Simulation summary

Q: What does HSE06+D3 give for In2O32Sn15Sr15 in Amm2?
A: The formation energy is -1.99 eV per atom.

Q: What does r2SCAN+rVV10 give for Cs2O4U in Pnma?
A: The volume is 21.7 Å³ per atom.